| compound | symmetry | case | functional | remark | static ε_r |
|---|---|---|---|---|---|
| BaSb2Al2O7 | R32 | +2.4% uniaxial strain along [11-20], other dimensions held | r²SCAN | - | 9 |
| CsIrTe2 | R-3m | - | r²SCAN | - | 13 |
| K3Cu2AgC6 | C2/m | - | GGA-PBEsol | doubtful: it relaxed to a cell whose proportions differ from the given one's by over 8% | 6 |
| SrSnHgO2Cl2 | Cm | - | GGA-PBEsol | - | 15 |